{"compound": "AgBi₂F₈", "space_group": "C2/m", "system": "external pressure of 5 GPa", "method": "r²SCAN", "density of states within about 0.4 eV of the Fermi level [states/eV per atom]": 0.392}
{"compound": "VNiPd", "space_group": "Pmmn", "method": "GGA-PBEsol", "density of states within about 0.4 eV of the Fermi level [states/eV per atom]": 0.872}
{"compound": "SrCd₆ZnAg₃", "space_group": "Amm2", "system": "external pressure of 2 GPa", "method": "HSEsol+SOC", "density of states within about 0.4 eV of the Fermi level [states/eV per atom]": 0.349}
{"compound": "MnGaSn", "space_group": "I4/mmm", "system": "↑↓↑↓ spin stacking of (001) planes", "method": "r²SCAN", "density of states within about 0.4 eV of the Fermi level [states/eV per atom]": 0.454, "largest spin moment on one atom [μB]": 3.587, "energy relative to the ferromagnetic start [meV per Mn atom]": 0.38}
{"compound": "Hf₂ZrGeS₈", "space_group": "Cmmm", "method": "r²SCAN", "density of states within about 0.4 eV of the Fermi level [states/eV per atom]": 0.192}
{"compound": "ordered Zr₀.₅Ti₁.₅B", "space_group": "P1̄", "method": "r²SCAN", "density of states within about 0.4 eV of the Fermi level [states/eV per atom]": 0.690, "energy relative to the Cm order [meV/atom]": -28.70}
{"compound": "Cr₂MoVN₄", "space_group": "P6̄m2", "system": "ordered P6̄m2 structure with 18% unlike-atom pairs", "method": "r²SCAN", "density of states within about 0.4 eV of the Fermi level [states/eV per atom]": 0.482}
{"compound": "MnNi2In3", "space_group": "P4/mmm", "method": "GGA-PBEsol", "density of states within about 0.4 eV of the Fermi level [states/eV per atom]": 0.547, "largest spin moment on one atom [μB]": 3.193}